scalar-relativistic CCSD(T) gives an isolated neutral Ti–Y atom pair (lowest-energy spin-unrestricted solution found) (remark: less sure, as one determinant describes the pair poorly; unlike r2SCAN's) a twice the total spin projection (2S_z) at 2 Å of 1 and a twice the total spin projection (2S_z) at 2.2 Å of 1. scalar-relativistic MP2 predicts that an isolated pair of neutral As and Hf atoms (lowest electronic state found, spin-unrestricted) (remark: unlike r2SCAN's) has a twice the total spin projection (2S_z) at 0.9 Å of 1. scalar-relativistic LDA predicts that an isolated neutral Zn–Xe atom pair (lowest-energy spin-unrestricted solution found) (remark: unlike r2SCAN's) has a twice the total spin projection (2S_z) at 0.4 Å of 0.00, a twice the total spin projection (2S_z) at 0.6 Å of 2 and a twice the total spin projection (2S_z) at 0.7 Å of 0.00. scalar-relativistic r2SCAN predicts that a single gas-phase pair of neutral Ta atoms (lowest-energy spin-unrestricted solution found) has a twice the total spin projection (2S_z) at 0.4 Å of 2, a twice the total spin projection (2S_z) at 0.45 Å of 2, a twice the total spin projection (2S_z) at 0.6 Å of 0.00, a twice the total spin projection (2S_z) at 0.7 Å of 0.00, a twice the total spin projection (2S_z) at 0.8 Å of 0.00 and a twice the total spin projection (2S_z) at 0.9 Å of 0.00. scalar-relativistic Hartree-Fock predicts that an isolated neutral Ti–Ba atom pair (lowest-energy spin-unrestricted solution found) (remark: unlike r2SCAN's) has a twice the total spin projection (2S_z) at 1.2 Å of 6, a twice the total spin projection (2S_z) at 1.3 Å of 6, a twice the total spin projection (2S_z) at 1.4 Å of 6 and a twice the total spin projection (2S_z) at 2.6 Å of 6. scalar-relativistic ωB97M-V predicts that an isolated neutral As–Tl atom pair (lowest-energy spin-unrestricted solution found) (remark: unlike r2SCAN's) has a twice the total spin projection (2S_z) at 0.4 Å of 2 and a twice the total spin projection (2S_z) at 0.5 Å of 0.00. scalar-relativistic r2SCAN gives an isolated pair of neutral Ar and La atoms (lowest electronic state found, spin-unrestricted) a twice the total spin projection (2S_z) at 0.25 Å of 1, a twice the total spin projection (2S_z) at 0.4 Å of 1, a twice the total spin projection (2S_z) at 0.45 Å of 1, a twice the total spin projection (2S_z) at 0.5 Å of 1, a twice the total spin projection (2S_z) at 0.6 Å of 1 and a twice the total spin projection (2S_z) at 0.7 Å of 1. scalar-relativistic r2SCAN gives an isolated neutral Tc–Ru atom pair (lowest-energy spin-unrestricted solution found) a twice the total spin projection (2S_z) at 0.3 Å of 1, a twice the total spin projection (2S_z) at 0.35 Å of 3, a twice the total spin projection (2S_z) at 0.4 Å of 1, a twice the total spin projection (2S_z) at 0.5 Å of 3, a twice the total spin projection (2S_z) at 0.6 Å of 5 and a twice the total spin projection (2S_z) at 0.7 Å of 5. scalar-relativistic r2SCAN predicts that an isolated neutral Li–K atom pair (lowest-energy spin-unrestricted solution found) has a twice the total spin projection (2S_z) at 0.25 Å of 2, a twice the total spin projection (2S_z) at 0.3 Å of 2, a twice the total spin projection (2S_z) at 0.35 Å of 2, a twice the total spin projection (2S_z) at 0.4 Å of 2, a twice the total spin projection (2S_z) at 0.45 Å of 2 and a twice the total spin projection (2S_z) at 0.5 Å of 2. scalar-relativistic r2SCAN predicts that an isolated neutral Li–F atom pair (lowest-energy spin-unrestricted solution found) has a twice the total spin projection (2S_z) at 0.05 Å of 0.00, a twice the total spin projection (2S_z) at 0.07 Å of 0.00, a twice the total spin projection (2S_z) at 0.2 Å of 0.00, a twice the total spin projection (2S_z) at 0.25 Å of 0.00, a twice the total spin projection (2S_z) at 0.3 Å of 0.00 and a twice the total spin projection (2S_z) at 0.35 Å of 0.00. scalar-relativistic r2SCAN gives an isolated neutral K–Os atom pair (lowest-energy spin-unrestricted solution found) a twice the total spin projection (2S_z) at 0.3 Å of 1, a twice the total spin projection (2S_z) at 0.35 Å of 1, a twice the total spin projection (2S_z) at 0.4 Å of 1, a twice the total spin projection (2S_z) at 0.45 Å of 1, a twice the total spin projection (2S_z) at 0.5 Å of 1 and a twice the total spin projection (2S_z) at 0.6 Å of 1. scalar-relativistic r2SCAN gives an isolated pair of neutral Ru and Cd atoms (lowest electronic state found, spin-unrestricted) a twice the total spin projection (2S_z) at 1.5 Å of 0.00, a twice the total spin projection (2S_z) at 1.6 Å of 2, a twice the total spin projection (2S_z) at 1.8 Å of 2, a twice the total spin projection (2S_z) at 2 Å of 2, a twice the total spin projection (2S_z) at 2.2 Å of 4 and a twice the total spin projection (2S_z) at 2.4 Å of 4.